Calculated properties

At the a collision-limit estimate on PBE0-D3(BJ) level, the gas-phase reaction SeH(SMe) → SeH + SMe (remark: not checked against measurements) shows a maximum possible log10 k∞ at 200 °C, k∞ in s⁻¹ of -8.8, a maximum possible log10 k∞ at 300 °C, k∞ in s⁻¹ of -4.3 and a maximum possible log10 k∞ at 400 °C, k∞ in s⁻¹ of -1.2. At the a collision-limit estimate on PBE0-D3(BJ) level, the gas-phase reaction SnCl → Sn + Cl (remark: not checked against measurements; spin-orbit coupling is treated only roughly) shows a maximum possible log10 k∞ at 200 °C, k∞ in s⁻¹ of -26.3, a maximum possible log10 k∞ at 300 °C, k∞ in s⁻¹ of -19.3 and a maximum possible log10 k∞ at 400 °C, k∞ in s⁻¹ of -14.3. According to a collision-limit estimate on PBE0-D3(BJ), the gas-phase reaction SbMe2(OSiMe3) → SbMe2 + OSiMe3 (remark: not checked against measurements) has a maximum possible log10 k∞ at 200 °C, k∞ in s⁻¹ of -19.3, a maximum possible log10 k∞ at 300 °C, k∞ in s⁻¹ of -12.6 and a maximum possible log10 k∞ at 400 °C, k∞ in s⁻¹ of -7.9. At the a collision-limit estimate on ωB97M(2)//PBE0-D3(BJ) level, the gas-phase reaction GeCl3(O2CH) → GeCl3 + O2CH (remark: not checked against measurements) shows a maximum possible log10 k∞ at 200 °C, k∞ in s⁻¹ of -22.8, a maximum possible log10 k∞ at 300 °C, k∞ in s⁻¹ of -15.4 and a maximum possible log10 k∞ at 400 °C, k∞ in s⁻¹ of -10.3. At the a collision-limit estimate on CCSD(T)//PBE0-D3(BJ) level, the gas-phase reaction Si(CF3)(OMe)3 → Si(OMe)3 + CF3 (remark: not checked against measurements) shows a maximum possible log10 k∞ at 200 °C, k∞ in s⁻¹ of -23.8, a maximum possible log10 k∞ at 300 °C, k∞ in s⁻¹ of -16.3 and a maximum possible log10 k∞ at 400 °C, k∞ in s⁻¹ of -10.9. At the a collision-limit estimate on r2SCAN-D4//PBE0-D3(BJ) level, the gas-phase reaction Ti(iBu)(NMe2)3 → Ti(NMe2)3 + iBu (remark: not checked against measurements) shows a maximum possible log10 k∞ at 200 °C, k∞ in s⁻¹ of -7.3, a maximum possible log10 k∞ at 300 °C, k∞ in s⁻¹ of -2.4 and a maximum possible log10 k∞ at 400 °C, k∞ in s⁻¹ of 1.0. At the a collision-limit estimate on ωB97M-V//PBE0-D3(BJ) level, the gas-phase reaction [Zr(vinyl)4]2 → 2 Zr(vinyl)4 (remark: not checked against measurements; at the collision or kT/h limit) shows a maximum possible log10 k∞ at 200 °C, k∞ in s⁻¹ of 13.0. According to a collision-limit estimate on ωB97M(2)//PBE0-D3(BJ), the gas-phase reaction SbMe2(SH) → SbMe2 + SH (remark: not checked against measurements) has a maximum possible log10 k∞ at 200 °C, k∞ in s⁻¹ of -12.7, a maximum possible log10 k∞ at 300 °C, k∞ in s⁻¹ of -7.5 and a maximum possible log10 k∞ at 400 °C, k∞ in s⁻¹ of -3.8. According to a collision-limit estimate on ωB97M(2)//PBE0-D3(BJ), the gas-phase reaction GaH3(OMe2) → GaH3 + Me2O (remark: not checked against measurements) has a maximum possible log10 k∞ at 200 °C, k∞ in s⁻¹ of 9.3, a maximum possible log10 k∞ at 300 °C, k∞ in s⁻¹ of 10.5 and a maximum possible log10 k∞ at 400 °C, k∞ in s⁻¹ of 11.4. According to a collision-limit estimate on CCSD(T)//PBE0-D3(BJ), the gas-phase reaction Cr(C2H4)(CO)5 → Cr(C2H4)(CO)4 + CO (remark: not checked against measurements; the program warned about an electronic state) has a maximum possible log10 k∞ at 200 °C, k∞ in s⁻¹ of 2.8, a maximum possible log10 k∞ at 300 °C, k∞ in s⁻¹ of 5.5 and a maximum possible log10 k∞ at 400 °C, k∞ in s⁻¹ of 7.4. At the a collision-limit estimate on PBE0-D3(BJ) level, the gas-phase reaction Li(Me-amd) → Li + Me-amd (Me-amd: N,N'-dimethylacetamidinato) (remark: not checked against measurements) shows a maximum possible log10 k∞ at 200 °C, k∞ in s⁻¹ of -21.6, a maximum possible log10 k∞ at 300 °C, k∞ in s⁻¹ of -15.0 and a maximum possible log10 k∞ at 400 °C, k∞ in s⁻¹ of -10.3. According to a collision-limit estimate on PBE0-D3(BJ), the gas-phase reaction CuCp(thf) → CuCp + THF (thf: tetrahydrofuran) (remark: not checked against measurements) has a maximum possible log10 k∞ at 200 °C, k∞ in s⁻¹ of 6.1, a maximum possible log10 k∞ at 300 °C, k∞ in s⁻¹ of 8.2 and a maximum possible log10 k∞ at 400 °C, k∞ in s⁻¹ of 9.7. At the a collision-limit estimate on ωB97M(2)//PBE0-D3(BJ) level, the gas-phase reaction W(C2H4)(CO)5 → W(CO)5 + C2H4 (remark: not checked against measurements) shows a maximum possible log10 k∞ at 200 °C, k∞ in s⁻¹ of 1.3, a maximum possible log10 k∞ at 300 °C, k∞ in s⁻¹ of 4.3 and a maximum possible log10 k∞ at 400 °C, k∞ in s⁻¹ of 6.3. According to a collision-limit estimate on CCSD(T)//PBE0-D3(BJ), the gas-phase reaction InH3(NH2Me) → InH3 + MeNH2 (remark: not checked against measurements) has a maximum possible log10 k∞ at 200 °C, k∞ in s⁻¹ of 7.5, a maximum possible log10 k∞ at 300 °C, k∞ in s⁻¹ of 9.0 and a maximum possible log10 k∞ at 400 °C, k∞ in s⁻¹ of 10.1. According to a collision-limit estimate on CCSD(T)//PBE0-D3(BJ), the gas-phase reaction SeMe(OSiMe3) → SeMe + OSiMe3 (remark: not checked against measurements) has a maximum possible log10 k∞ at 200 °C, k∞ in s⁻¹ of -12.0, a maximum possible log10 k∞ at 300 °C, k∞ in s⁻¹ of -6.6 and a maximum possible log10 k∞ at 400 °C, k∞ in s⁻¹ of -2.9. According to a collision-limit estimate on ωB97M-V//PBE0-D3(BJ), the gas-phase reaction GaH2F → GaH2 + F (remark: not checked against measurements) has a maximum possible log10 k∞ at 200 °C, k∞ in s⁻¹ of -44.0, a maximum possible log10 k∞ at 300 °C, k∞ in s⁻¹ of -33.4 and a maximum possible log10 k∞ at 400 °C, k∞ in s⁻¹ of -25.9. According to a collision-limit estimate on r2SCAN-D4//PBE0-D3(BJ), the gas-phase reaction AlH3(AsH3) → AlH3 + AsH3 (remark: not checked against measurements) has a maximum possible log10 k∞ at 200 °C, k∞ in s⁻¹ of 10.5, a maximum possible log10 k∞ at 300 °C, k∞ in s⁻¹ of 11.5 and a maximum possible log10 k∞ at 400 °C, k∞ in s⁻¹ of 12.1. At the a collision-limit estimate on ωB97M-V//PBE0-D3(BJ) level, the gas-phase reaction Mn(SiH3)(CO)5 → Mn(CO)5 + SiH3 (remark: not checked against measurements) shows a maximum possible log10 k∞ at 200 °C, k∞ in s⁻¹ of -11.1, a maximum possible log10 k∞ at 300 °C, k∞ in s⁻¹ of -6.1 and a maximum possible log10 k∞ at 400 °C, k∞ in s⁻¹ of -2.5. According to a collision-limit estimate on PBE0-D3(BJ), the gas-phase reaction BMe2(NHtBu) → BMe2 + NHtBu (remark: not checked against measurements) has a maximum possible log10 k∞ at 200 °C, k∞ in s⁻¹ of -37.0, a maximum possible log10 k∞ at 300 °C, k∞ in s⁻¹ of -26.9 and a maximum possible log10 k∞ at 400 °C, k∞ in s⁻¹ of -19.9. At the a collision-limit estimate on PBE0-D3(BJ) level, the gas-phase reaction Ag(iPr-amd) → Ag + iPr-amd (iPr-amd: N,N'-diisopropylacetamidinato) (remark: not checked against measurements) shows a maximum possible log10 k∞ at 200 °C, k∞ in s⁻¹ of -3.4, a maximum possible log10 k∞ at 300 °C, k∞ in s⁻¹ of 0.1 and a maximum possible log10 k∞ at 400 °C, k∞ in s⁻¹ of 2.6. According to a collision-limit estimate on r2SCAN-D4//PBE0-D3(BJ), the gas-phase reaction [MoCp(CO)3]2 → 2 MoCp(CO)3 (remark: not checked against measurements) has a maximum possible log10 k∞ at 200 °C, k∞ in s⁻¹ of 3.7, a maximum possible log10 k∞ at 300 °C, k∞ in s⁻¹ of 6.8 and a maximum possible log10 k∞ at 400 °C, k∞ in s⁻¹ of 9.0. According to a collision-limit estimate on CCSD(T)//PBE0-D3(BJ), the gas-phase reaction LaH3 → LaH2 + H (remark: not checked against measurements) has a maximum possible log10 k∞ at 200 °C, k∞ in s⁻¹ of -15.6, a maximum possible log10 k∞ at 300 °C, k∞ in s⁻¹ of -10.1 and a maximum possible log10 k∞ at 400 °C, k∞ in s⁻¹ of -6.1. At the a collision-limit estimate on r2SCAN-D4//PBE0-D3(BJ) level, the gas-phase reaction Ta(NEt)(NEtMe)3 → Ta(NEt)(NEtMe)2 + NEtMe (remark: not checked against measurements) shows a maximum possible log10 k∞ at 200 °C, k∞ in s⁻¹ of -17.9, a maximum possible log10 k∞ at 300 °C, k∞ in s⁻¹ of -11.2 and a maximum possible log10 k∞ at 400 °C, k∞ in s⁻¹ of -6.4. According to a collision-limit estimate on PBE0-D3(BJ), the gas-phase reaction [AlEtCl2]2 → 2 AlEtCl2 (remark: not checked against measurements) has a maximum possible log10 k∞ at 200 °C, k∞ in s⁻¹ of 4.9, a maximum possible log10 k∞ at 300 °C, k∞ in s⁻¹ of 7.5 and a maximum possible log10 k∞ at 400 °C, k∞ in s⁻¹ of 9.4. At the a collision-limit estimate on r2SCAN-D4//PBE0-D3(BJ) level, the gas-phase reaction [Ba(OtBu)2]2 → 2 Ba(OtBu)2 (remark: not checked against measurements) shows a maximum possible log10 k∞ at 200 °C, k∞ in s⁻¹ of -1.2, a maximum possible log10 k∞ at 300 °C, k∞ in s⁻¹ of 2.9 and a maximum possible log10 k∞ at 400 °C, k∞ in s⁻¹ of 5.8. At the a collision-limit estimate on ωB97M-V//PBE0-D3(BJ) level, the gas-phase reaction Si(OH)(OMe)3 → Si(OH)(OMe)2 + OMe (remark: not checked against measurements) shows a maximum possible log10 k∞ at 200 °C, k∞ in s⁻¹ of -37.7, a maximum possible log10 k∞ at 300 °C, k∞ in s⁻¹ of -27.7 and a maximum possible log10 k∞ at 400 °C, k∞ in s⁻¹ of -20.7. According to a collision-limit estimate on CCSD(T)//PBE0-D3(BJ), the gas-phase reaction AlF2 → AlF + F (remark: not checked against measurements) has a maximum possible log10 k∞ at 200 °C, k∞ in s⁻¹ of -32.8, a maximum possible log10 k∞ at 300 °C, k∞ in s⁻¹ of -24.3 and a maximum possible log10 k∞ at 400 °C, k∞ in s⁻¹ of -18.4. According to a collision-limit estimate on CCSD(T)//PBE0-D3(BJ), the gas-phase reaction W(CO)5(PEt3) → W(CO)4(PEt3) + CO (remark: not checked against measurements) has a maximum possible log10 k∞ at 200 °C, k∞ in s⁻¹ of -1.5, a maximum possible log10 k∞ at 300 °C, k∞ in s⁻¹ of 2.0 and a maximum possible log10 k∞ at 400 °C, k∞ in s⁻¹ of 4.4. At the a collision-limit estimate on CCSD(T)//PBE0-D3(BJ) level, the gas-phase reaction PH2(NH2) → PH2 + NH2 (remark: not checked against measurements) shows a maximum possible log10 k∞ at 200 °C, k∞ in s⁻¹ of -16.6, a maximum possible log10 k∞ at 300 °C, k∞ in s⁻¹ of -10.6 and a maximum possible log10 k∞ at 400 °C, k∞ in s⁻¹ of -6.4. According to a collision-limit estimate on PBE0-D3(BJ), the gas-phase reaction InF3 → InF2 + F (remark: not checked against measurements) has a maximum possible log10 k∞ at 200 °C, k∞ in s⁻¹ of -27.8, a maximum possible log10 k∞ at 300 °C, k∞ in s⁻¹ of -19.9 and a maximum possible log10 k∞ at 400 °C, k∞ in s⁻¹ of -14.4. At the a collision-limit estimate on r2SCAN-D4//PBE0-D3(BJ) level, the gas-phase reaction BHMe2 → BHMe + Me (remark: not checked against measurements) shows a maximum possible log10 k∞ at 200 °C, k∞ in s⁻¹ of -26.7, a maximum possible log10 k∞ at 300 °C, k∞ in s⁻¹ of -18.8 and a maximum possible log10 k∞ at 400 °C, k∞ in s⁻¹ of -13.3. At the a collision-limit estimate on CCSD(T)//PBE0-D3(BJ) level, the gas-phase reaction AlCl2(OSiH3) → AlCl(OSiH3) + Cl (remark: not checked against measurements) shows a maximum possible log10 k∞ at 200 °C, k∞ in s⁻¹ of -36.1, a maximum possible log10 k∞ at 300 °C, k∞ in s⁻¹ of -26.8 and a maximum possible log10 k∞ at 400 °C, k∞ in s⁻¹ of -20.2.